We ran r2SCAN meta-GGA on the (211) face of Ta4Ir5 [#139] and found that its work function is 4.28 eV. We ran r2SCAN meta-GGA on the (10-10) face of Sc3Ni2In3 [#189] (no spin) and found that its work function is 4.03 eV.